Computed values

When CH3O* → HCHO* + H* on the Si-terminated CoSi2(111) surface is calculated with r²SCAN+rVV10//rev-vdW-DF2 (remark: not checked against measurements), the ΔE of reaction with adsorbates at infinite separation is 0.31 eV.
We ran HSE06-D3(BJ)//r²SCAN+rVV10 on the reaction O-[C3H9Si]* + HfCp2Me2 → O-Hf(C5H5)2Me* + [C3H9Si]Me (HfCp2Me2 = bis(cyclopentadienyl)dimethylhafnium) at a full inhibitor layer of (dimethylamino)trimethylsilane (bound by SiMe3(NMe2) + H* → SiC3H9* + C2H7N; 2.8 per nm²) on a-SiO2 with a surface OH coverage of 4.1 per nm² (1.45 nm² of surface per supercell) (remark: not checked against measurements; one patch of a glass that a learned potential made; the slab has a lower form) and found that its reaction energy before product desorption, relative to the separated reactants is -0.20 eV and its E(separated products) − E(separated reactants) is -0.72 eV.
When the reaction star-C4* → CCC* + C* on Al-terminated θ-CuAl2(001) (star-C4: three bare carbon atoms around a fourth) is calculated with r²SCAN+rVV10//rev-vdW-DF2 (remark: not checked against measurements; the surface itself rearranges), the ΔE of reaction with adsorbates at infinite separation is -1.02 eV.
When the reaction Si-O + NH3 → Si-NH2 + H-O of one molecule with one Si-O bond in a-SiOₓ (x = 1.75, Si40O70 model) (for cleavage of one 1.63 Å bond selected for a low transition-state energy, where the attacked Si has 4 O neighbors and the departing O has 2 Si neighbors, with an Si–O–Si angle of 137°) is calculated with r²SCAN+rVV10 (remark: this method missed its lab check on reaction energies; the glass is a bond-switching model), the ΔE_rxn (vs. free molecule + empty glass, negative = favourable) is 0.01 eV.
We ran rev-vdW-DF2 on CH3C(CH2)NC(CH3)NCCH3(ads) → CH3CNC(CH3)NC(CH2)CH2(ads) + H(ads) on Ni-terminated δ-Ni2Si(100) (axes b < a < c) (remark: not checked against measurements) and found that its ΔE of reaction with adsorbates at infinite separation is 0.35 eV.
We ran RPBE//r²SCAN+rVV10 on the reaction Hf(NMe2)4 → C8H23HfN4* + H* (by C-H scission; Hf(NMe2)4 = tetrakis(dimethylamido)hafnium) on bare C54-TiSi2(001) (1.57 nm² cell) (remark: not checked against measurements; the slab has a lower form) and found that its reaction energy before product desorption, relative to the separated reactants is 0.53 eV.
We ran r²SCAN+rVV10//rev-vdW-DF2 on AlI2(ads) → AlI(ads) + I(ads) on NiAl(110) with mixed Al/Ni termination (remark: this method puts whole depositions too far uphill) and found that its ΔE of reaction with adsorbates at infinite separation is -0.24 eV.
We ran r²SCAN+rVV10//rev-vdW-DF2 on the reaction chain-C6* → CCCC* + C2* on Al-terminated Al3Ti(110) (chain-C6: a chain of bare carbon atoms) (remark: not checked against measurements) and found that its ΔE of reaction with adsorbates at infinite separation is 0.60 eV.
When CCHCHCHCCCH2CO(a) → CH2CCCHCHCHC(a) + CO(a) on the rhodium (211) surface is calculated with optB88-vdW//rev-vdW-DF2 (remark: not checked against measurements), the ΔE of reaction with adsorbates at infinite separation is -0.95 eV.
We ran r²SCAN+rVV10//rev-vdW-DF2 on SiCl2F* → SiClF* + Cl* on the Si-terminated Mo3Si(110) surface (remark: not checked against measurements) and found that its ΔE of reaction with adsorbates at infinite separation is 0.19 eV.
We ran rev-vdW-DF2//r²SCAN+rVV10 on the etch step (*O)SiF3 + HF(g) → *OH + SiF4(g) (HF breaking the last Si-O back bond; once the site has reacted with 2 HF; the site also has a dative bond to *NH2) on amorphous Si2N2O with NH2, OH and NH surface densities of 1.7, 3.4 and 3.4 nm⁻², respectively (at the Si that starts bonded to F at 1.64, F at 1.64, F at 1.67, N at 1.75 and O at 1.77 Å, whose 1.77 Å bond breaks, 1.18 nm² cell) (remark: not checked against measurements; its edge-sharing tetrahedra may be unusually reactive; one patch of a glass that a learned potential made; one site of one small amorphous model; other bonds change too; the reference surface relaxed to a lower form; the surface is metastable, as it has a lower form) and found that its net energy change from isolated reactants to isolated products is -0.33 eV, its energy of the adsorbed products relative to the separated reactants is -0.55 eV and its E_des of the gaseous product is 0.22 eV.
When the elementary step BHCl2* + * → BCl2* + H* on Ru(0001) is calculated with optB88-vdW//rev-vdW-DF2 (remark: not checked against measurements), the ΔE of reaction with adsorbates at infinite separation is 0.06 eV.